Calculated properties

Task: estimate the rVV10 result for CdI2-type silicon disulfide in No. 164 (+1.5% biaxial strain in the (0001) plane).
Answer: strain energy per atom 5.652 meV atom⁻¹ and average of the two in-plane principal stresses (tension taken as positive) 3.145 GPa

Task: estimate the PET-MAD-S 1.6 (machine-learned potential) result for ZrSi2-type hafnium digermanide (+1.5% biaxial strain in the (001) plane, other dimensions held).
Answer: strain energy per atom 5.605 meV atom⁻¹ and average of the two in-plane principal stresses (tension taken as positive) 3.277 GPa

Q: What does LDA give for rhombohedral Al$_3$GaP$_2$Sb$_2$ in No. 160 (+3.6% shear strain between [11-20] and [1-100])?
A: The strain energy per atom is 3.214 meV atom⁻¹ and the τ is 1.280 GPa.

Task: estimate the r2SCAN result for tetragonal AlScN$_2$ in No. 123 (+1.6% biaxial strain in the (001) plane).
Answer: strain energy per atom 6.681 meV atom⁻¹ and average of the two in-plane principal stresses (tension taken as positive) 6.673 GPa

Q: What does MACE-MPA-0 (machine-learned potential) give for monoclinic potassium fluoroselenite (KSeO$_2$F) in No. 11 (+1.6% uniaxial strain along [100], other dimensions held)?
A: The strain energy per atom is 0.673 meV atom⁻¹ and the uniaxial tensile stress (negative in compression) is 0.629 GPa.

Task: estimate the r2SCAN+D3(BJ)-ATM result for triclinic In$_9$Al$_3$Ru$_4$ in No. 1 (+2.4% biaxial strain in the (001) plane).
Answer: strain energy per atom 12.17 meV atom⁻¹ and average of the two in-plane principal stresses (tension taken as positive) 3.710 GPa

Task: estimate the PBEsol+D3 result for orthorhombic Hg$_4$MgSTe$_4$ in No. 44 (-2% uniaxial strain along [001]).
Answer: strain energy per atom 0.518 meV atom⁻¹ and uniaxial tensile stress (negative in compression) -0.262 GPa

Task: estimate the Stillinger-Weber (force field) result for hexagonal cadmium selenide (-0.8% biaxial strain in the (11-20) plane).
Answer: strain energy per atom 1.204 meV atom⁻¹ and average of the two in-plane principal stresses (tension taken as positive) -0.878 GPa

Task: estimate the PBEsol+D3(BJ) result for CsAuF6 in R-3m (-0.5% biaxial strain in the (0001) plane).
Answer: strain energy per atom 0.496 meV atom⁻¹ and average of the two in-plane principal stresses (tension taken as positive) -0.241 GPa

Q: What does CHGNet 0.3.0 (machine-learned potential) give for trigonal W$_5$Mo$_4$ in No. 164 (+3% shear strain between [1-100] and [0001])?
A: The strain energy per atom is 2.179 meV atom⁻¹ and the τ is 1.512 GPa.

Task: estimate the r2SCAN+D3(BJ) result for scheelite SrWO4 in I41/a (+1.6% uniaxial strain along [110]).
Answer: strain energy per atom 1.182 meV atom⁻¹ and uniaxial tensile stress (negative in compression) 1.599 GPa

Q: What does PBEsol give for RuGa2 in Fddd (+1.5% biaxial strain in the (001) plane)?
A: The strain energy per atom is 5.109 meV atom⁻¹ and the average of the two in-plane principal stresses (tension taken as positive) is 4.261 GPa.

Q: What does PET-OMAD-S (machine-learned potential) give for CaZn2As2 in P-3m1 (-1% biaxial strain in the (0001) plane)?
A: The strain energy per atom is 1.824 meV atom⁻¹ and the average of the two in-plane principal stresses (tension taken as positive) is -1.450 GPa.

Q: What does r2SCAN give for scheelite-type calcium molybdate in No. 88 (+0.5% biaxial strain in the (110) plane)?
A: The strain energy per atom is 0.292 meV atom⁻¹ and the average of the two in-plane principal stresses (tension taken as positive) is 0.703 GPa.

Task: estimate the MACE-MPA-0 (machine-learned potential) result for orthorhombic CsHO in No. 36 (-1.5% biaxial strain in the (001) plane).
Answer: strain energy per atom 0.418 meV atom⁻¹ and average of the two in-plane principal stresses (tension taken as positive) -0.197 GPa

Task: estimate the LDA result for orthorhombic indium monosulfide (InS) in No. 58 (-1.5% biaxial strain in the (010) plane) (remark: doubtful: it relaxed to a cell whose proportions differ from the given one's by over 8%).
Answer: strain energy per atom 2.120 meV atom⁻¹ and average of the two in-plane principal stresses (tension taken as positive) -0.966 GPa

Q: What does r2SCAN give for trigonal PbBaBO$_3$Br in No. 143 (+2.4% biaxial strain in the (0001) plane, other dimensions held)?
A: The strain energy per atom is 7.434 meV atom⁻¹ and the average of the two in-plane principal stresses (tension taken as positive) is 2.044 GPa.

Q: What does r2SCAN give for zinc-blende indium antimonide (+2% biaxial strain in the (001) plane)?
A: The strain energy per atom is 4.900 meV atom⁻¹ and the average of the two in-plane principal stresses (tension taken as positive) is 1.119 GPa.

Q: What does SevenNet-l3i5 (machine-learned potential) give for trigonal Sc$_2$MgGeO$_6$ in No. 164 (+0.8% biaxial strain in the (0001) plane)?
A: The strain energy per atom is 1.085 meV atom⁻¹ and the average of the two in-plane principal stresses (tension taken as positive) is 1.707 GPa.

Task: estimate the rVV10 result for trigonal PtZr$_2$S$_6$ in No. 164 (+3% uniaxial strain along [1-100], other dimensions held).
Answer: strain energy per atom 8.605 meV atom⁻¹ and uniaxial tensile stress (negative in compression) 4.131 GPa

Q: What does r2SCAN give for trigonal Zn$_5$Hg$_3$S$_5$Se$_3$ in No. 156 (+1.2% biaxial strain in the (0001) plane)?
A: The strain energy per atom is 2.200 meV atom⁻¹ and the average of the two in-plane principal stresses (tension taken as positive) is 1.258 GPa.

Task: estimate the vdW-DF3-opt1 result for graphite (carbon) in No. 194 (+2% uniaxial strain along [1-100]).
Answer: strain energy per atom 10.41 meV atom⁻¹ and uniaxial tensile stress (negative in compression) 19.90 GPa

Q: What does rigid-ion Morse (force field) give for orthorhombic magnesium orthogermanate (Mg$_2$GeO$_4$) in No. 74 (-1% uniaxial strain along [001])?
A: The strain energy per atom is 0.421 meV atom⁻¹ and the uniaxial tensile stress (negative in compression) is -1.276 GPa.

Q: What does PBEsol give for tetragonal Sn$_2$PtFeNb$_2$ in No. 122 (+1.5% biaxial strain in the (100) plane)?
A: The strain energy per atom is 7.282 meV atom⁻¹ and the average of the two in-plane principal stresses (tension taken as positive) is 4.131 GPa.

Task: estimate the r2SCAN result for orthorhombic GaIn$_4$PAs$_4$ in No. 44 (-2.4% uniaxial strain along [010]).
Answer: strain energy per atom 4.377 meV atom⁻¹ and uniaxial tensile stress (negative in compression) -2.209 GPa

Q: What does LDA give for wolframite-type zinc tungstate (+2% uniaxial strain along [010])?
A: The strain energy per atom is 1.955 meV atom⁻¹ and the uniaxial tensile stress (negative in compression) is 3.047 GPa.

Q: What does PET-OMat-S (machine-learned potential) give for RbTcF6 in Fm-3m (+2% biaxial strain in the (110) plane)?
A: The strain energy per atom is 1.173 meV atom⁻¹ and the average of the two in-plane principal stresses (tension taken as positive) is 0.341 GPa.

Task: estimate the r2SCAN+rVV10 result for orthorhombic Cd$_3$PbSe$_3$Te in No. 25 (+3% biaxial strain in the (010) plane).
Answer: strain energy per atom 8.747 meV atom⁻¹ and average of the two in-plane principal stresses (tension taken as positive) 1.505 GPa

Q: What does SevenNet-l3i5 (machine-learned potential) give for TaVTi4Ga2 in I4/mmm (+1% biaxial strain in the (001) plane) (remark: doubtful: it relaxed to a cell whose proportions differ from the given one's by over 8%)?
A: The strain energy per atom is 0.389 meV atom⁻¹ and the average of the two in-plane principal stresses (tension taken as positive) is 0.404 GPa.

Q: What does GFN1-xTB (tight binding) give for orthorhombic SnSi$_2$ in No. 74 (-2.25% biaxial strain in the (001) plane, other dimensions held)?
A: The strain energy per atom is 13.83 meV atom⁻¹ and the average of the two in-plane principal stresses (tension taken as positive) is -4.149 GPa.

Task: estimate the PET-OMat-S (machine-learned potential) result for tetragonal ZnIr$_2$V in No. 123 (+2% biaxial strain in the (001) plane).
Answer: strain energy per atom 7.543 meV atom⁻¹ and average of the two in-plane principal stresses (tension taken as positive) 4.115 GPa

Task: estimate the LDA result for CdSiBi2 in I-42d (-2% uniaxial strain along [100]).
Answer: strain energy per atom 1.490 meV atom⁻¹ and uniaxial tensile stress (negative in compression) -0.710 GPa